Within r2SCAN, initial state alone, La2PdO4 (#64) (element: O) is found to have a site-averaged O 1s BE (initial-state approximation) of 527.15 eV and an initial-state ΔE_B of O 1s (max − min over sites) of 1.56 eV.
Within r2SCAN, initial state alone, BaLa7Mg5Nb3O24 (P1) (element: O) is found to have a site-averaged O 1s BE (initial-state approximation) of 526.45 eV and an initial-state ΔE_B of O 1s (max − min over sites) of 1.17 eV.